Simulation summary

A (110) slab of Ta5W3 [P4/mmm] (6.8-Å-thick slab) was studied in hybrid DFT (HSE06) (remark: doubtful), where its electronic density of states near the Fermi level (within about 0.2 eV) equals 0.699 states/eV per atom.
SrAu2AgGe [Imm2] was studied in DFT-PBEsol, where its electronic density of states near the Fermi level (within about 0.2 eV) equals 0.425 states/eV per atom, its GH equals 15.94 GPa, its modulus of elasticity (Hill average) equals 44.84 GPa, its ν (Hill average) equals 0.406, its speed of sound (longitudinal, polycrystalline) equals 3.142 km s⁻¹ and its vt (polycrystal) equals 1.248 km s⁻¹.
Within hybrid DFT (HSE06), CaFeC [P4/nmm] is found to have an electronic density of states near the Fermi level (within about 0.2 eV) of 0.283 states/eV per atom.
Within HISS, Nb2Pt [I4/mcm] is found to have an electronic density of states near the Fermi level (within about 0.2 eV) of 0.579 states/eV per atom.
A (100) slab of ZrPd6Au2 [C2/m] (16.8-Å-thick slab) was studied in hybrid DFT (HSE06), where its electronic density of states near the Fermi level (within about 0.2 eV) equals 0.270 states/eV per atom.
Within r2SCAN+SOC, HfTi2Sb [Cmcm] is found to have an electronic density of states near the Fermi level (within about 0.2 eV) of 0.729 states/eV per atom.
Within SOGGA, a (100) slab of Co3Ag2Al [C2/m] (12.2-Å-thick slab) is found to have an electronic density of states near the Fermi level (within about 0.2 eV) of 0.950 states/eV per atom, an electron spin polarization in an energy window around EF of -60.99 % and a maximum site-projected spin moment of 1.711 Bohr magnetons.
A (10-10) slab of YNi2Ge [P6_3/mmc] (10.5-Å-thick slab) was studied in DFT (LDA), where its electronic density of states near the Fermi level (within about 0.2 eV) equals 0.711 states/eV per atom.
A (001) slab of AuZn [P2_13] (5.0-Å-thick slab) was studied in DFT (r2SCAN) (remark: doubtful), where its electronic density of states near the Fermi level (within about 0.2 eV) equals 0.364 states/eV per atom.
The (001) surface of TaRhP [Pnma] (7.1 Å film) was studied in DFT-PBEsol, where its electronic density of states near the Fermi level (within about 0.2 eV) equals 0.745 states/eV per atom.
A (100) slab of Ni7In3 [C2/m] (13.0-Å-thick slab) was studied in DFT-PBEsol, where its electronic density of states near the Fermi level (within about 0.2 eV) equals 1.087 states/eV per atom.
Within DFT-PBEsol, a (11-20) slab of ScAuGa [P6_3/mmc] (6.6-Å-thick slab) (remark: doubtful) is found to have an electronic density of states near the Fermi level (within about 0.2 eV) of 0.853 states/eV per atom.
The (10-10) surface of RhPd [P-3m1] (9.4 Å film) was studied in TM, where its electronic density of states near the Fermi level (within about 0.2 eV) equals 1.807 states/eV per atom.
Within DFT-PBEsol, a (0001) slab of MoPt3Pd3 (thickness t ≈ 9 Å (ordered-cell indices), Au substitution at the outermost Pd sites) is found to have an electronic density of states near the Fermi level (within about 0.2 eV) of 0.841 states/eV per atom.
A (100) slab of ZrPd2Au [I4/mmm] (6.0-Å-thick slab) was studied in r2SCAN+SOC, where its electronic density of states near the Fermi level (within about 0.2 eV) equals 0.845 states/eV per atom.
BaZn2InSn [P4/nmm] was studied in rVV10, where its electronic density of states near the Fermi level (within about 0.2 eV) equals 0.361 states/eV per atom.